Calculated properties

| Compound | Space group | Case | Method | Remark | Result |
|---|---|---|---|---|---|
| β-Ga2O3 | - | point defect Ti_Ga, charge state +1, at the Ga site coordinated by 6 O at 1.94–2.08 Å | r²SCAN | such values missed their lab check, which had only other elements | initial-state Ga 2p core-level binding-energy shift relative to the perfect crystal, averaged over 2 atoms 3.1 Å from the defect center 0.51 eV; initial-state Ga 2p core-level binding-energy shift relative to the perfect crystal, averaged over 2 atoms 3.2 Å from the defect center 0.37 eV; initial-state Ga 2p ΔBE referenced to the defect-free host (1 atom, distance to defect center 3.3 Å, algebraic minimum over 2 nonequivalent sites at that distance) 0.34 eV; initial-state Ga 2p core-level binding energy shift relative to the pristine crystal, averaged over 2 atoms at 3.3 Å from the defect center (higher value of 2 inequivalent site types at that distance) 0.53 eV; initial-state Ga 2p core-level binding energy shift relative to the pristine crystal for an atom 3.4 Å from the defect center 0.46 eV |
| wurtzite GaN | P63mc | As on N's site next to interstitial H, charge -1 | r²SCAN | such values missed their lab check, which had only other elements | initial-state Ga 2p core-level binding energy shift relative to the pristine crystal for an atom 0.3 Å from the defect center -0.81 eV; initial-state ΔEB(Ga 2p) w.r.t. perfect crystal (avg. of 2 atoms at r = 3.1 Å from defect center, lower-valued of 2 site types at this r) -0.58 eV; initial-state Ga 2p core-level shift (CLS, binding-energy scale) from pristine bulk for one atom in the shell 3.1 Å from the defect center, higher in value of the shell's 2 site classes -0.34 eV; initial-state Ga 2p core-level binding-energy shift relative to the perfect crystal, averaged over 3 atoms 3.5 Å from the defect center -0.22 eV; initial-state Ga 2p core-level binding energy shift relative to the pristine crystal for an atom 4.4 Å from the defect center -0.27 eV |